Calculated properties

We ran r2SCAN meta-GGA on Ag4Ba2In3Sn (112) [P-4m2] (In-terminated, with Ag beneath) and found that its outward relaxation of surface In atoms relative to the slab center is -0.13 Å.
When SiTa2Te4 [P21/c] is calculated with r2SCAN+rVV10, the χ (monolayer) is 4.09 eV, the out-of-plane distance between a layer's outermost nuclei is 3.78 Å, the bulk layer spacing d is 7.22 Å and the distance of closest approach between atoms of different layers is 3.93 Å.